First-principles data

neutral loss of SiH3 on electron ionization of gaseous AlH(SiH3) (products: AlH⁺ + SiH3 + 2 e⁻)
functional: CCSD(T)//ωB97X-D3(BJ)
remark: not checked against measurements
thermochemical threshold energy at 0 K: 9.78 eV

gas-phase ion-pair formation e⁻ + SiMe(NH2) → SiMe⁺ + NH2⁻ + e⁻
functional: B2GP-PLYP-D3(BJ)//ωB97X-D3(BJ)
remark: not checked against measurements
thermochemical threshold energy at 0 K: 10.77 eV

dissociative electron capture by gaseous IrOF to give IrF + O⁻
functional: B2GP-PLYP-D3(BJ)//ωB97X-D3(BJ)
remark: not checked against measurements; includes a large, rough spin-orbit shift
thermochemical threshold energy at 0 K: 4.78 eV

gas-phase dissociative ionization e⁻ + Ga(O)Me → GaO + CH3⁺ + 2 e⁻
functional: B2GP-PLYP-D3(BJ)//ωB97X-D3(BJ)
remark: not checked against measurements
thermochemical threshold energy at 0 K: 12.89 eV

dissociative electron capture by gaseous InHBr2 to give InBr2 + H⁻
functional: ωB97M-V//ωB97X-D3(BJ)
remark: not checked against measurements
thermochemical threshold energy at 0 K: 2.05 eV

gas-phase dissociative electron attachment e⁻ + TaMe4 → TaMe3 + CH3⁻
functional: ωB97M-V//ωB97X-D3(BJ)
remark: not checked against measurements; a structure keeps a stray imaginary mode; a ground state's spin is unsure; spin-contaminated
thermochemical threshold energy at 0 K: 3.01 eV

dissociative electron capture by gaseous GaOI to give GaO + I⁻
functional: PBE0-D3(BJ)//ωB97X-D3(BJ)
remark: not checked against measurements
thermochemical threshold energy at 0 K: -0.44 eV

gas-phase ion-pair formation e⁻ + Mo(cod)(CO)2 → Mo(cod)(CO)⁻ + CO⁺ + e⁻, cod: 1,5-cyclooctadiene
functional: B2GP-PLYP-D3(BJ)//ωB97X-D3(BJ)
remark: not checked against measurements; spin-contaminated
thermochemical threshold energy at 0 K: 15.35 eV

dissociative electron capture by gaseous SO2Cl2 to give SOCl2 + O⁻
functional: CCSD(T)//ωB97X-D3(BJ)
remark: not checked against measurements
thermochemical threshold energy at 0 K: 2.60 eV

gas-phase ion-pair formation e⁻ + In(iPr)3 → In(iPr)2⁺ + iPr⁻ + e⁻
functional: B2GP-PLYP-D3(BJ)//ωB97X-D3(BJ)
remark: not checked against measurements
thermochemical threshold energy at 0 K: 8.04 eV

gas-phase dissociative electron attachment e⁻ + SiHMeCl2 → SiHMeCl + Cl⁻
functional: PBE0-D3(BJ)//ωB97X-D3(BJ)
remark: not checked against measurements
thermochemical threshold energy at 0 K: 1.21 eV

gas-phase ion-pair formation e⁻ + AsH2(NEtMe) → AsH(NEtMe)⁺ + H⁻ + e⁻
functional: ωB97M-V//ωB97X-D3(BJ)
remark: not checked against measurements
thermochemical threshold energy at 0 K: 8.72 eV

gas-phase negative ion formation via e⁻ + RuO2Br2 → RuOBr2⁻ + O
functional: B2GP-PLYP-D3(BJ)//ωB97X-D3(BJ)
remark: not checked against measurements
thermochemical threshold energy at 0 K: 1.51 eV

gas-phase ion-pair dissociation e⁻ + AsO2(OH) → AsO(OH)⁺ + O⁻ + e⁻
functional: PBE0-D3(BJ)//ωB97X-D3(BJ)
remark: not checked against measurements
thermochemical threshold energy at 0 K: 11.86 eV

gas-phase dissociative electron attachment e⁻ + SbH2(OEt) → SbH(OEt) + H⁻
functional: B2GP-PLYP-D3(BJ)//ωB97X-D3(BJ)
remark: not checked against measurements
thermochemical threshold energy at 0 K: 2.16 eV

gas-phase dissociative ionization e⁻ + c-C4F7 → c-C4F6 + F⁺ + 2 e⁻, parent molecule: heptafluorocyclobutyl radical
functional: B2GP-PLYP-D3(BJ)//ωB97X-D3(BJ)
remark: not checked against measurements
thermochemical threshold energy at 0 K: 19.55 eV